Relaxed structures from a DFT study of a free-standing 0.47 nm diameter [111] nanowire of Co (Fm-3m); 10 atoms per repeat

They can include metastable forms, forms that only their symmetry keeps from distorting, and reference structures, such as a clean host or a free molecule. Many lattices were held, and may come from another functional.

A wire (10 Co atoms, net moment 19.1 μB), relaxed in PBEsol:
10
Lattice="5.9969 0 0 0 15.2 0 0 -7.6 13.1636" pbc="T F F"
Co 5.474 4.755 4.928
Co 3.779 3.235 5.272
Co 1.727 4.361 5.61
Co 0 2.817 6.014
Co 3.779 5.216 6.416
Co 2.218 2.384 6.747
Co 0 4.783 7.149
Co 4.269 3.239 7.553
Co 2.218 4.365 7.891
Co 0.523 2.845 8.236
